First-principles data

Crystal & Case & Functional & Remark & Result \\
\hline
bare (111) face of copper & reaction [C6H5N]H* + SiH2(NEt2)2 → [C6H5N]SiH2(NEt2)* + HNEt2 (SiH2(NEt2)2 = bis(diethylamino)silane) at a full inhibitor layer of aniline (bound by aniline → C6H6N* + ½ H2; 5.4 per nm²), less one molecule per cell,, slab cell with a surface area of 1.48 nm² & optB88-vdW//r2SCAN+rVV10 & not checked against measurements & final-state energy with products adsorbed, relative to reactants at infinite separation 1.57 eV; overall reaction energy, separated reactants to separated products 1.35 eV \\
OH-terminated monoclinic HfO$_2$($\bar{1}$11) (2.3 terminal and 2.3 bridging OH nm⁻²) & reaction O-H* + MoO2Cl2 → O-MoO2Cl* + HCl at a full inhibitor layer of (dimethylamino)trimethylsilane (bound by SiMe3(NMe2) + H* → SiC3H9* + C2H7N; 3.1 per nm²), slab cell with a surface area of 1.31 nm² & rev-vdW-DF2//r2SCAN+rVV10 & not checked against measurements & overall reaction energy, separated reactants to separated products 1.61 eV \\